Ti3SeO5 (space group P31m) by rVV10 (remark: doubtful) => effective mass of electrons 2.13 mₑ